formula	symmetry	case	functional	remark	result
MoWTe4	No. 11	-	optB88-vdW	doubtful: it includes the strain energy of another functional's geometry	formation energy -0.14 eV/atom
NiCo2RuSi8	No. 160	under uniaxial strain of -4.5% in the [11-20] direction, other dimensions fixed	r2SCAN	-	mean distance to the nearest neighbour 2.261 Å; shortest distance from Si to its first shell of neighbours 2.212 Å; longest distance from Si to its first shell of neighbours 2.783 Å
Sc3GaAl2N6	Cm	-	PET-OMAD-S (machine-learned potential)	-	shear modulus (Hill average) 64.71 GPa; Young's modulus (Hill average) 171.0 GPa; Poisson's ratio (Hill average) 0.321; longitudinal speed of sound in a polycrystal 8.020 km/s; transverse speed of sound in a polycrystal 4.117 km/s; elastic Debye temperature 592.8 K
Fe2BiTiO6	No. 146	(0001) in-plane biaxial strain of +4.5%, no out-of-plane cell relaxation	PBEsol	-	mean distance to the nearest neighbour 2.020 Å; shortest distance from Bi to its first shell of neighbours 2.355 Å; longest distance from Bi to its first shell of neighbours 2.462 Å
AlCu2Ag	No. 160	at p = 6 GPa	PBEsol	-	calculated band gap 0.00 eV
Ga3AlN2P2	Cm	-	PET-MAD-S 1.6 (machine-learned potential)	-	shear modulus (Hill average) 61.27 GPa; Young's modulus (Hill average) 155.6 GPa; Poisson's ratio (Hill average) 0.269; Vickers hardness (empirical estimate) 9.252 GPa; longitudinal speed of sound in a polycrystal 6.677 km/s; transverse speed of sound in a polycrystal 3.752 km/s
TaVO4	Cmmm	+0.8% biaxial strain in the (001) plane	PBE	-	lattice constant a 6.670 Å; lattice constant b 6.795 Å; lattice constant c 3.020 Å; density 7.179 g/cm³; mean distance to the nearest neighbour 2.009 Å; shortest distance from Ta to its first shell of neighbours 2.007 Å
AlInN2	No. 33	-	r2SCAN+rVV10	doubtful: it includes the strain energy of another functional's geometry	energy relative to the Pmc21 structure -26.54 meV/atom